Simulation summary

ordered In$_{0.5}$Ga$_{0.5}$N (R3m) | CHGNet 0.3.0 (machine-learned potential) (remark: without LO-TO splitting) | top zone-centre optical mode: 564 cm-1
Ge$_2$Ti$_2$Te$_5$ (P-3m1), +3% strain along the [11-20] axis, no transverse cell relaxation | rev-vdW-DF2 | density of electronic states g(E) within roughly 0.2 eV on either side of the Fermi level: 0.769 states/eV per atom | E$_{strain}$: 5.544 meV atom⁻¹ | uniaxial stress (tension positive): 2.216 GPa
Ti$_2$CN (R-3m) | DFT (PBEsol) | mass density: 5.273 g/cm3 | avg. NN distance r$_{NN}$: 2.122 Å | lattice parameter a: 3.001 Å | c: 14.74 Å | mean distance d$_{avg}$ of the 6 nearest atoms from the Ti site: 2.124 Å
magnesium cadmium zinc sulfide MgCd$_2$ZnS$_4$ (R3m) | DFT (PBEsol) | harmonic mean of the directional hole effective masses: 0.394 m_0 | G$_{Hill}$: 19.89 GPa | Young's modulus (Voigt–Reuss–Hill average): 54.01 GPa | single-crystal elastic constant C11: 94.34 GPa | single-crystal elastic constant C12: 48.08 GPa
molybdenum rhenium sulfide MoReS$_4$, two-dimensional structure, strained +0.75% along both in-plane axes | DFT (PBEsol) | WF: 4.52 eV
Mn$_3$HgS$_3$Se (Pm) | DFT (PBEsol) (remark: doubtful) | formation energy per atom: -0.30 eV/atom
perovskite YGaO3 (Pnma) | MACE-MPA-0 (machine-learned potential) | atomic volume: 11.4 Å³ per atom
ruthenium germanide Ru$_2$Ge (P6$_3$/mmc), under an applied pressure of 4.5 GPa | r2SCAN+rVV10 | net magnetic moment μ: 0.43 μB per atom